Calculated properties

Arsenic incorporated on the phosphorus sublattice (AsP) in NaAg2PS4 [I-42m] (sublattice concentration 1/4) was studied in DFT-HSE06, where its calculated widest band gap in the vicinity of the Fermi level equals 2.418 eV and its calculated energy gap between occupied and unoccupied states equals 2.418 eV. Mo2VSe2Te4 [P3m1] was studied in PBE0, where its calculated energy gap between occupied and unoccupied states equals 0.000 eV and its maximum spin magnetic moment on a single atom equals 1.267 Bohr magnetons. Within DFT-r2SCAN, a neutral Ca vacancy in Ca2PdZn3Al4 [P-4m2] (30-atom cell) (remark: doubtful) is found to have a DOS near EF (about ±0.4 eV) of 0.461 states/eV per atom. Within MACE-MPA-0 (machine-learned potential), the ordered Hg0.5Zn0.5S (010) surface [Cm] (film thickness 3.9 Å) is found to have a surface energy σ of 0.18 J/m2. A neutral vacant antimony site (VSb) (site 1 of 3) in In6Ga2As5Sb3 [Cm] (32-atom host supercell) was studied in DFT (LDA) (remark: doubtful), where its net spin magnetisation per cell equals 0.316 Bohr magnetons and its maximum spin magnetic moment on a single atom equals 0.094 Bohr magnetons. Aluminum incorporated on the tin sublattice (AlSn) in LaPt3Sn [P2] (sublattice concentration 1/6) was studied in DFT-PBEsol (remark: doubtful: it relaxed to a cell whose proportions differ from the given one's by over 8%), where its DOS near EF (about ±0.4 eV) equals 0.410 states/eV per atom. Within DFT-PBEsol, RbNaMg2Bi2 [P4mm] is found to have a calculated energy band gap of 0.17 eV. The (10-10) surface of MgAu4CuAl2 [R-3m] (3.9 Å film) was studied in DFT-HSE06 (remark: doubtful: it includes the strain energy of another functional's geometry), where its surface energy σ equals 1.02 J/m2. Within DFT-r2SCAN, neutral antisite palladium on the bismuth sublattice (PdBi) in ZrPd6Bi [P4/mmm] (32-atom host supercell) is found to have a mean radial shift ⟨Δr⟩ of the defect's first neighbours (negative if inward) of -0.051 Å and a greatest distance moved by any host atom of 0.061 Å. Within r2SCAN+SOC, hafnium incorporated on the palladium sublattice (HfPd) (site 1 of 2) in alpha-NbPd3 (sublattice concentration 1/27) is found to have a substitution energy of 0.44 eV. the Pt2B (010) surface [Fddd] (film thickness 10.7 Å) was studied in DFT-r2SCAN, where its DOS near EF (about ±0.2 eV) equals 0.350 states/eV per atom. Within DFT-PBEsol, the (101) surface of Hf2IrCo2 [P4/mbm] (9.1 Å film) is found to have a surface energy σ of 2.35 J/m2. Within HSE06+D3(BJ), sulfur incorporated on the tellurium sublattice (S_Te) in VPt2Se4Te2 [C2/m] (sublattice concentration 1/6) is found to have a DOS near EF (about ±0.4 eV) of 0.146 states/eV per atom, a spin polarization around the Fermi energy of 16.01 %, a net spin magnetisation per cell of 3.847 Bohr magnetons and a maximum spin magnetic moment on a single atom of 1.856 Bohr magnetons. Within DFT-r2SCAN, phosphorus incorporated on the boron sublattice (PB) in Nb3Ru5B2 [P4/mbm] (sublattice concentration 1/8) (remark: doubtful) is found to have a substitution energy of 0.68 eV. Ca2MgCu3Sn4 [C222] was studied in DFT (LDA), where its DOS near EF (about ±0.4 eV) equals 0.368 states/eV per atom. the NbZnGa (100) surface [P4/nmm] (film thickness 3.7 Å) was studied in DFT-r2SCAN, where its work function Φ equals 4.23 eV. the Zr2Ni2Sn (100) surface [P42/mnm] (film thickness 3.5 Å) was studied in PBEsol+DMFT, where its largest paramagnetic-state d-shell local moment at long times equals 0.076 Bohr magnetons, its maximum short-time (τ = 0) d-shell moment equals 1.043 Bohr magnetons and its quasiparticle mass enhancement equals 1.104. Within DFT-PBEsol, Ta3Fe8Sn [R3m] is found to have a volume of 12.8 Å^3/atom. Within LAK, Ni6TiSiGe3 [P-6m2] (remark: doubtful: it includes the strain energy of another functional's geometry) is found to have an enthalpy of mixing ΔH_mix from the P-6m2 end members Ni6TiGe4 and Ni6TiSi4 of -17.76 meV/atom. Within vdW-DF3-opt2, a neutral As vacancy in Ga4NP2As [P3m1] (32-atom cell, from the pure elements) (remark: doubtful: it includes the strain energy of another functional's geometry) is found to have a formation energy of 2.05 eV. Within MS-PBEl, tin incorporated on the zirconium sublattice (SnZr) in ZrTa2NbN4 [P4mm] (sublattice concentration 1/4) is found to have a DOS near EF (about ±0.4 eV) of 0.377 states/eV per atom. Within MS-B86bl, a neutral Te vacancy (site 7 of 8) in HfPtPd2Te8 [P3m1] (36-atom cell) is found to have a DOS near EF (about ±0.4 eV) of 0.447 states/eV per atom. Gallium incorporated on the copper sublattice (GaCu) in Cu3Sn [P63/mmc] (sublattice concentration 1/18) was studied in DFT-HSE06 (remark: doubtful), where its substitution energy equals 0.36 eV. Mg3NiO4 [Cmmm] was studied in DFT-HSE06, where its volume equals 9.2 Å^3/atom.